DFT results

Calculations on LiBeSb in F-43m with HSE06, on r²SCAN's cells yield a strain-induced shift in HSE06 E<sub>g</sub> at 1% in-plane tension of -76 meV.